Crystal	Case	Functional	Remark	(+2/0) charge transition level above the VBM of amorphous La2O3 [eV]	Energy from the +2/0 transition level up to the amorphous La2O3 CBM [eV]	(+2/0) charge transition level above the VBM of amorphous SiO2 [eV]	Energy from the +2/0 transition level up to the amorphous SiO2 CBM [eV]
a-La2O3/a-SiO2 interface with a nearby oxygen vacancy	3.3 Å into the amorphous SiO2 from interface 1, at a site bonded to 2 Si	hybrid DFT (HSE06)	one site in one model; this method missed its lab check	0.70	4.03	2.72	4.76